Computed values

NiCu₄Al₂ (space group R3m, rhombohedral), +2.25% biaxial strain in the (0001) plane; DFT (PBE); unit-cell edge length a 2.743 Å; c-axis length 42.29 Å; volumetric mass density 6.632 g/cc; average nearest-neighbor distance 2.540 Å; shortest bond length from Ni to its first coordination sphere 2.456 Å; longest center-to-vertex distance in the Ni coordination polyhedron 2.743 Å
Rb₂KAsF₆ (space group Fm3̄m, cubic); r2SCAN meta-GGA; unit-cell edge length a 9.075 Å; volumetric mass density 3.546 g/cc; average nearest-neighbor distance 2.325 Å; shortest bond length from F to its first coordination sphere 2.047 Å; longest center-to-vertex distance in the F coordination polyhedron 2.047 Å
GeSiN₂O (space group Cc, monoclinic), +1.5% biaxial strain in the (001) plane; DFT (PBEsol); unit-cell edge length a 9.282 Å; unit-cell edge length b 5.733 Å; c-axis length 4.974 Å; volumetric mass density 3.632 g/cc; average nearest-neighbor distance 1.705 Å; shortest bond length from O to its first coordination sphere 1.635 Å
GeScSbTe₄ (space group I4̄m2, tetragonal), -0.75% uniaxial strain along [001]; DFT (PBE); unit-cell edge length a 6.029 Å; c-axis length 11.93 Å; volumetric mass density 5.740 g/cc; average nearest-neighbor distance 2.947 Å; shortest bond length from Te to its first coordination sphere 2.935 Å; longest center-to-vertex distance in the Te coordination polyhedron 3.031 Å
FeAu₇ (space group I4/mmm, tetragonal), -2% uniaxial strain along [110]; DFT (PBEsol); unit-cell edge length a 5.672 Å; c-axis length 8.219 Å; volumetric mass density 18.02 g/cc; average nearest-neighbor distance 2.836 Å; shortest bond length from Fe to its first coordination sphere 2.836 Å; longest center-to-vertex distance in the Fe coordination polyhedron 2.889 Å
Mg2ZnO3 (space group P-3m1), -1% uniaxial strain along [0001]; DFT (PBE); unit-cell edge length a 3.034 Å; c-axis length 7.321 Å; volumetric mass density 4.608 g/cc; average nearest-neighbor distance 2.124 Å; shortest bond length from Zn to its first coordination sphere 2.162 Å; longest center-to-vertex distance in the Zn coordination polyhedron 2.162 Å
SrAl₂TiO₆ (space group R32, rhombohedral), at 2.5 GPa; r2SCAN meta-GGA; unit-cell edge length a 5.173 Å; c-axis length 12.85 Å; volumetric mass density 4.774 g/cc; average nearest-neighbor distance 1.905 Å; shortest bond length from O to its first coordination sphere 1.817 Å; longest center-to-vertex distance in the O coordination polyhedron 1.997 Å
cubic double perovskite Cs₂NaBiI₆; r2SCAN meta-GGA; unit-cell edge length a 12.36 Å; volumetric mass density 4.430 g/cc; average nearest-neighbor distance 3.331 Å; shortest bond length from Bi to its first coordination sphere 3.064 Å; longest center-to-vertex distance in the Bi coordination polyhedron 3.064 Å
MoCrGe₂S₂ (space group P2/m, monoclinic), -3% biaxial strain in the (001) plane; DFT (PBEsol); unit-cell edge length a 5.862 Å; unit-cell edge length b 2.735 Å; c-axis length 6.261 Å; volumetric mass density 5.966 g/cc; average nearest-neighbor distance 2.351 Å; shortest bond length from S to its first coordination sphere 2.225 Å
CrFeAlSb (space group P21); DFT (PBE); unit-cell edge length a 4.917 Å; unit-cell edge length b 5.055 Å; c-axis length 4.946 Å; volumetric mass density 6.933 g/cc; average nearest-neighbor distance 2.544 Å; β (conventional cell) 90.37 deg
RbTlV₂O₆ (space group Pm, monoclinic); PBE+U; unit-cell edge length a 4.972 Å; unit-cell edge length b 3.333 Å; c-axis length 9.947 Å; β (conventional cell) 91.40 deg
KVRe₂O₈ (space group P3̄m1, trigonal); PBE+U; unit-cell edge length a 5.844 Å; c-axis length 7.331 Å
ordered W₀.₅Mo₀.₅O₃ (space group P4/mmm, tetragonal); DFT (PBE); unit-cell edge length a 5.412 Å; c-axis length 3.827 Å; volumetric mass density 5.567 g/cc; average nearest-neighbor distance 1.911 Å
SnZn₃S₄ (space group P4/mmm, tetragonal); DFT (PBE); unit-cell edge length a 3.794 Å; c-axis length 10.44 Å; volumetric mass density 4.896 g/cc; average nearest-neighbor distance 2.510 Å
ordered BaZr₀.₅Ti₀.₅O₃ (space group Pmm2, orthorhombic), at 6 GPa; DFT (PBEsol); unit-cell edge length a 4.058 Å; unit-cell edge length b 8.029 Å; c-axis length 4.095 Å; volumetric mass density 6.343 g/cc; average nearest-neighbor distance 2.124 Å; shortest bond length from Ti to its first coordination sphere 1.841 Å
SrFe₂P₂O₈ (space group R3̄, rhombohedral); PBE+U; unit-cell edge length a 4.885 Å; c-axis length 22.75 Å